DFT results

## amorphous indium gallium oxide with an atomic In:Ga ratio of 1:1, In atom (bonded to 5 O; to 6 O without the defect; 3.85 Å from the defect) at an O vacancy (charge +2; the missing O was bonded to 3 In and 1 Ga; nearest metals In at 2.3 Å, Ga at 2.4 Å, In at 2.6 Å, In at 2.8 Å and In at 3.8 Å)
DFT-r2SCAN results
remark: not checked against measurements; a learned potential made the glass; without the cell's charged background, about 0.2 eV higher per unit of positive charge; with the core hole its sign may differ
initial-state In 1s binding-energy shift (relative to its element's mean in the defect-free film): 0.31 eV
initial-state In 1s binding-energy shift (relative to the same atom without the defect): 0.10 eV

## amorphous-phase Zr₂Al₂O₇, reaction Al-O + H2 → Al-H + H-O of one molecule with one Al-O bond, at a representative 2.08 Å Al–O bond, attacked Al coordinated by 5 O, leaving O by 2 Al and 2 Zr at 91°, 94° and 109° to the bond
rev-vdW-DF2 on r2SCAN+rVV10 geometries results
remark: not checked against measurements; a learned potential made the glass; the search is unsure in glasses with a metal
energy of the molecule beside the bond before it reacts (relative to the free gas and the empty glass): 1.16 eV